Simulation summary

We ran HSE06 hybrid DFT on Se substituting for O (Se_{O}) in monoclinic hafnium oxide (O site, CN = 3 (Hf), d_avg = 2.08 Å, M = 0 μB (q = 0), 1 μB (q = -1)) (remark: from an extrapolated curve; such barriers missed their lab check, and real ones can be far lower) and found that its classical activation energy for electron capture at charge 0, from the CC diagram is 0.10 eV and its Marcus electron-capture barrier, q = 0 is 0.11 eV.
We ran HISS on interstitial Ir in diamond cubic Si (space group Fd-3m) (net spin 1 μB at charge 0 and 0 μB at charge -1) (remark: from an extrapolated curve; such barriers missed their lab check, and real ones can be far lower) and found that its classical barrier to hole trapping by the defect in charge state -1, from configuration-coordinate curves is 0.60 eV.
When W substituting for Si (W_{Si}) in 4H-silicon carbide (at the k site of Si, total magnetic moment 0 μ_B for q = +2 and 1 μ_B for q = +1) is calculated with HISS (remark: such barriers missed their lab check, and real ones can be far lower), the classical barrier to hole trapping by the defect in charge state +1, from configuration-coordinate curves is 0.41 eV and the Marcus hole-capture barrier, q = +1 is 0.41 eV.
When Au at an interstitial site (Au_{i}) in β-silicon nitride (total magnetic moment 1 μB for q = -2 and 0 μB for q = -3) is calculated with r2SCAN meta-GGA (remark: one charge is never the lowest (negative U); such barriers missed their lab check, and real ones can be far lower), the classical activation energy for electron capture at charge -2, from the CC diagram is 0.07 eV and the Marcus electron-capture barrier, q = -2 is 0.06 eV.
When N on Ga's site in wurtzite GaN (space group P63mc) (net spin 1 μB at charge -1 and 2 μB at charge -2) is calculated with DD-r²SCAN (remark: the spin is unsure; such barriers missed their lab check, and real ones can be far lower), the classical activation energy for electron capture at charge -1, from the CC diagram is 0.00 eV, the Marcus electron-capture barrier, q = -1 is 0.00 eV and the Marcus hole-capture barrier, q = -2 is 1.01 eV.
We ran r2SCAN meta-GGA on Nb substituting for Si (Nb_{Si}) in α-quartz silica (space group P3_221) (total magnetic moment 2 μB for q = -1 and 1 μB for q = -2) (remark: a lower electronic state was found; one vibration describes it poorly; such barriers missed their lab check, and real ones can be far lower) and found that its classical activation energy for electron capture at charge -1, from the CC diagram is 2.11 eV.
We ran HSE06 hybrid DFT on W substituting for Ga (W_{Ga}) in InGaZnO4 (IGZO) (space group P2/m) (ordered cation arrangement, net magnetization 0 μB (q = +3), 1 μB (q = +2)) (remark: from an extrapolated curve; such barriers missed their lab check, and real ones can be far lower) and found that its classical activation energy for electron capture at charge +3, from the CC diagram is 0.02 eV, its Marcus electron-capture barrier, q = +3 is 0.02 eV and its Marcus hole-capture barrier, q = +2 is 0.32 eV.
We ran r2SCAN meta-GGA on a Ga vacancy (V_{Ga}) in monoclinic gallium oxide (Ga site with O coordination number 4 and average bond distance 1.84 Å, supercell moment 1 μB for charge 0, 2 μB for charge -1, metastable atomic arrangement for charge 0) (remark: one charge is never the lowest (negative U); may be a broken-symmetry spin state; such barriers missed their lab check, and real ones can be far lower) and found that its classical activation energy for electron capture at charge 0, from the CC diagram is 1.25 eV.